Simulation summary

1. Ba₂CrO₅ in I4mm, tetragonal: r2SCAN shifted to the HSE06 gap calculated optical absorption onset relative to E_g 0.22 eV, threshold energy for direct absorption of 10 per micrometer 3.44 eV, direct absorption coefficient at 589 nm 0.00 per μm, limiting efficiency of a 0.5-micrometre-thick solar cell based on the direct absorption spectrum 6.6 %
2. Rb₂HgSnSe₄ in I-42m, tetragonal: r2SCAN+rVV10 shifted to the HSE06 gap calculated optical absorption onset relative to E_g 0.04 eV, threshold energy for direct absorption of 10 per micrometer 2.95 eV, direct absorption coefficient at 589 nm 0.00 per μm, limiting efficiency of a 0.5-micrometre-thick solar cell based on the direct absorption spectrum 12.3 %
3. Rb₂PbHg₂Te₄ in C2/m, monoclinic: r2SCAN+rVV10 shifted to the HSE06 gap calculated optical absorption onset relative to E_g 0.41 eV, threshold energy for direct absorption of 10 per micrometer 2.17 eV, direct absorption coefficient at 589 nm 9.4 per μm, limiting efficiency of a 0.5-micrometre-thick solar cell based on the direct absorption spectrum 21.0 %
4. SrOsTeO6 in P312: r2SCAN shifted to the HSE06 gap calculated optical absorption onset relative to E_g 0.00 eV, threshold energy for direct absorption of 10 per micrometer 0.47 eV, direct absorption coefficient at 589 nm 0.58 per μm, limiting efficiency of a 0.5-micrometre-thick solar cell based on the direct absorption spectrum 8.6 %
5. Rb₂LaPuTe₄ in P2/m, monoclinic: r2SCAN+rVV10 shifted to the HSE06 gap calculated optical absorption onset relative to E_g 0.37 eV, threshold energy for direct absorption of 10 per micrometer 2.87 eV, direct absorption coefficient at 589 nm 0.99 per μm, limiting efficiency of a 0.5-micrometre-thick solar cell based on the direct absorption spectrum 17.0 %
6. CoV₃(PO₄)₄ in P1, triclinic: r2SCAN+U shifted to the HSE06 gap calculated optical absorption onset relative to E_g 0.18 eV, threshold energy for direct absorption of 10 per micrometer 1.84 eV, direct absorption coefficient at 589 nm 8.4 per μm, limiting efficiency of a 0.5-micrometre-thick solar cell based on the direct absorption spectrum 24.0 %
7. RbCeAgSe₃ in Cmcm, orthorhombic: r2SCAN+rVV10 shifted to the HSE06 gap calculated optical absorption onset relative to E_g 0.30 eV, threshold energy for direct absorption of 10 per micrometer 2.09 eV, direct absorption coefficient at 589 nm 12 per μm, limiting efficiency of a 0.5-micrometre-thick solar cell based on the direct absorption spectrum 20.7 %
8. Nb₃TeICl₆ in P3m1, trigonal: r2SCAN+rVV10 shifted to the HSE06 gap calculated optical absorption onset relative to E_g 0.00 eV, threshold energy for direct absorption of 10 per micrometer 1.92 eV, direct absorption coefficient at 589 nm 4.1 per μm, limiting efficiency of a 0.5-micrometre-thick solar cell based on the direct absorption spectrum 27.9 %
9. Ba₂SrBi₂ in P-3m1, trigonal: r2SCAN+rVV10 shifted to the HSE06 gap calculated optical absorption onset relative to E_g 0.51 eV, threshold energy for direct absorption of 10 per micrometer 1.42 eV, direct absorption coefficient at 589 nm 21 per μm, limiting efficiency of a 0.5-micrometre-thick solar cell based on the direct absorption spectrum 13.2 %
10. TlScTe2 in R-3m: r2SCAN+rVV10 shifted to the HSE06 gap calculated optical absorption onset relative to E_g 1.19 eV, threshold energy for direct absorption of 10 per micrometer 2.21 eV, direct absorption coefficient at 589 nm 3.2 per μm, limiting efficiency of a 0.5-micrometre-thick solar cell based on the direct absorption spectrum 5.2 %
11. KLi₂Np₃S₈ in R3m, rhombohedral: r2SCAN+rVV10 shifted to the HSE06 gap calculated optical absorption onset relative to E_g 0.07 eV, threshold energy for direct absorption of 10 per micrometer 1.62 eV, direct absorption coefficient at 589 nm 13 per μm, limiting efficiency of a 0.5-micrometre-thick solar cell based on the direct absorption spectrum 31.1 %
12. Cs₂LaPu₃O₁₂ in C2/m, monoclinic: r2SCAN shifted to the HSE06 gap calculated optical absorption onset relative to E_g 0.24 eV, threshold energy for direct absorption of 10 per micrometer 3.13 eV, direct absorption coefficient at 589 nm 0.00 per μm, limiting efficiency of a 0.5-micrometre-thick solar cell based on the direct absorption spectrum 7.7 %
13. RbCeCdTe3 in Cmcm: r2SCAN+rVV10 shifted to the HSE06 gap calculated optical absorption onset relative to E_g 0.84 eV, threshold energy for direct absorption of 10 per micrometer 3.74 eV, direct absorption coefficient at 589 nm 0.00 per μm, limiting efficiency of a 0.5-micrometre-thick solar cell based on the direct absorption spectrum 3.1 %
14. Fr₂Rb₃AtO₆ in C2/m, monoclinic: r2SCAN shifted to the HSE06 gap calculated optical absorption onset relative to E_g 0.50 eV, threshold energy for direct absorption of 10 per micrometer 3.46 eV, direct absorption coefficient at 589 nm 0.00 per μm, limiting efficiency of a 0.5-micrometre-thick solar cell based on the direct absorption spectrum 5.4 %
15. CoMn₂SiO₄ in Cm, monoclinic: r2SCAN+U shifted to the HSE06 gap calculated optical absorption onset relative to E_g 0.29 eV, threshold energy for direct absorption of 10 per micrometer 1.89 eV, direct absorption coefficient at 589 nm 23 per μm, limiting efficiency of a 0.5-micrometre-thick solar cell based on the direct absorption spectrum 22.9 %
16. PbGa₂Se₂S₂ in Cccm, orthorhombic: r2SCAN shifted to the HSE06 gap + spin-orbit coupling calculated optical absorption onset relative to E_g 0.12 eV, threshold energy for direct absorption of 10 per micrometer 2.83 eV, direct absorption coefficient at 589 nm 0.00 per μm, limiting efficiency of a 0.5-micrometre-thick solar cell based on the direct absorption spectrum 9.8 %
17. Ca₃CePu₂N₆ in C2/m, monoclinic: r2SCAN shifted to the HSE06 gap calculated optical absorption onset relative to E_g 0.00 eV, threshold energy for direct absorption of 10 per micrometer 1.69 eV, direct absorption coefficient at 589 nm 19 per μm, limiting efficiency of a 0.5-micrometre-thick solar cell based on the direct absorption spectrum 33.6 %
18. Ca2Zn2P3 in C2/m: r2SCAN shifted to the HSE06 gap calculated optical absorption onset relative to E_g 0.71 eV, threshold energy for direct absorption of 10 per micrometer 2.42 eV, direct absorption coefficient at 589 nm 5.6 per μm, limiting efficiency of a 0.5-micrometre-thick solar cell based on the direct absorption spectrum 18.6 %
19. AgZr(BO₃)₂ in C2/c, monoclinic: r2SCAN shifted to the HSE06 gap calculated optical absorption onset relative to E_g 0.07 eV, threshold energy for direct absorption of 10 per micrometer 1.88 eV, limiting efficiency of a 0.5-micrometre-thick solar cell based on the direct absorption spectrum 24.2 %
20. Sr₂PuS₄ in Pbam, orthorhombic: r2SCAN+rVV10 shifted to the HSE06 gap calculated optical absorption onset relative to E_g 0.14 eV, threshold energy for direct absorption of 10 per micrometer 2.06 eV, direct absorption coefficient at 589 nm 8.7 per μm, limiting efficiency of a 0.5-micrometre-thick solar cell based on the direct absorption spectrum 24.7 %
21. KCuTe in P-6m2, hexagonal: r2SCAN+rVV10 shifted to the HSE06 gap calculated optical absorption onset relative to E_g 0.16 eV, threshold energy for direct absorption of 10 per micrometer 2.51 eV, direct absorption coefficient at 589 nm 5.4 per μm, limiting efficiency of a 0.5-micrometre-thick solar cell based on the direct absorption spectrum 24.1 %
22. LiFe₃Cl₈ in C2/m, monoclinic: r2SCAN+U+rVV10 shifted to the HSE06 gap calculated optical absorption onset relative to E_g 0.08 eV, threshold energy for direct absorption of 10 per micrometer 3.17 eV, direct absorption coefficient at 589 nm 7.0 per μm, limiting efficiency of a 0.5-micrometre-thick solar cell based on the direct absorption spectrum 22.7 %
23. BaAl₂As₂ in P2₁/c, monoclinic: r2SCAN+rVV10 shifted to the HSE06 gap calculated optical absorption onset relative to E_g 0.25 eV, threshold energy for direct absorption of 10 per micrometer 2.23 eV, direct absorption coefficient at 589 nm 6.2 per μm, limiting efficiency of a 0.5-micrometre-thick solar cell based on the direct absorption spectrum 23.1 %
24. K₂CrNp₂S₆ in C2/m, monoclinic: r2SCAN+rVV10 shifted to the HSE06 gap calculated optical absorption onset relative to E_g 0.06 eV, threshold energy for direct absorption of 10 per micrometer 1.61 eV, direct absorption coefficient at 589 nm 12 per μm, limiting efficiency of a 0.5-micrometre-thick solar cell based on the direct absorption spectrum 30.6 %